Computed values

bare monoclinic HfO2(001), ordered monolayer of the alcohol C18H38O (R-OH → RO* + H*, R = octadecyl, H* on a surface anion) by rev-vdW-DF2 (remark: not checked against measurements; a small difference, which magnifies errors) -> reaction energy per added molecule (on going from 2.53 to 3.79 per nm², negative if favourable) -3.5 eV
amorphous SiO2 surface bearing 4.1 OH groups per nm², inhibitor layer of trimethoxy(phenyl)silane (bound by SiPh(OMe)3 + H* → SiC8H11O2* + CH4O), 1.45 nm² cell by optB88-vdW//r2SCAN+rVV10 (remark: r2SCAN+rVV10 missed its lab check on layers' densities and losses; one patch of a glass that a learned potential made; the slab has a lower form; this layer may not form) -> reaction energy per added molecule (from 0 to 0.7 per nm²) -1.13 eV, reaction energy per added molecule (from 0.7 to 1.4 per nm²) -0.93 eV, reaction energy per added molecule (from 1.4 to 2.1 per nm²) -0.92 eV, reaction energy per added molecule (from 2.1 to 2.8 per nm²) -0.36 eV
bare α-Al2O3(0001), ordered monolayer of the amine C4H11N (R-NH2 → RNH2*, R = butyl) by BEEF-vdW on rev-vdW-DF2 geometries (remark: not checked against measurements; a small difference, which magnifies errors) -> reaction energy per added molecule (on going from 2.56 to 3.41 per nm², negative if favourable) -1.3 eV, reaction energy per added molecule (on going from 3.41 to 5.11 per nm², negative if favourable) -0.8 eV
bare rutile TiO2(110), ordered monolayer of the thiol C18H38S (R-SH → RS* + H*, R = octadecyl, H* on a surface anion) by r2SCAN+rVV10 on rev-vdW-DF2 geometries (remark: not checked against measurements; sensitive to the slab's thickness; a small difference, which magnifies errors; at one density or more, not every molecule is bonded to the surface; at one density or more, protons moved, so the layer isn't quite the equation's product) -> reaction energy per added molecule (on going from 3.49 to 5.23 per nm², negative if favourable) -1.4 eV
bare Cu(111), inhibitor layer of butanethiol (bound by BuSH → C4H9S* + ½ H2), 1.48 nm² cell by r2SCAN+rVV10 (remark: this method missed its lab check on layers' densities and losses) -> reaction energy per added molecule (from 4 to 4.7 per nm²) -1.22 eV, reaction energy per added molecule (from 4.7 to 5.4 per nm²) -1.31 eV, reaction energy per added molecule (from 5.4 to 6.1 per nm²) -1.77 eV, reaction energy per added molecule (from 6.1 to 6.7 per nm²) 1.35 eV
bare W(110), inhibitor layer of (3-aminopropyl)triethoxysilane (bound by APTES → SiC7H18NO2* + C2H5O*), 1.48 nm² cell by RPBE//r2SCAN+rVV10 (remark: r2SCAN+rVV10 missed its lab check on layers' densities and losses) -> reaction energy per added molecule (from 0 to 0.7 per nm²) -1.05 eV, reaction energy per added molecule (from 0.7 to 1.3 per nm²) 1.34 eV, reaction energy per added molecule (from 1.3 to 2 per nm²) 6.24 eV
clean (100)-oriented TiN surface, inhibitor layer of 1-hexyne (bound by BuCCH → C6H9* + ½ H2), 1.78 nm² cell by rev-vdW-DF2//r2SCAN+rVV10 (remark: r2SCAN+rVV10 missed its lab check on layers' densities and losses; its electronic state is in doubt; the full layer is unfavourable at 200 °C and 100 Pa) -> reaction energy per added molecule (from 5 to 5.6 per nm²) -0.41 eV, reaction energy per added molecule (from 5.6 to 6.2 per nm²) 0.38 eV
amorphous Si3N4 surface with 4.3 NH2 nm⁻² and 4.3 NH nm⁻², inhibitor layer of hexanethiol (bound by HexSH → C6H13S* + H*, opening a bond of the surface), 1.16 nm² cell by rev-vdW-DF2//r2SCAN+rVV10 (remark: r2SCAN+rVV10 missed its lab check on layers' densities and losses; one patch of a glass that a learned potential made; sensitive to the site; the slab has a lower form; this layer may not form) -> reaction energy per added molecule (from 0 to 0.9 per nm²) -1.46 eV, reaction energy per added molecule (from 0.9 to 1.7 per nm²) -1.01 eV, reaction energy per added molecule (from 1.7 to 2.6 per nm²) -0.63 eV, reaction energy per added molecule (from 2.6 to 3.4 per nm²) -0.08 eV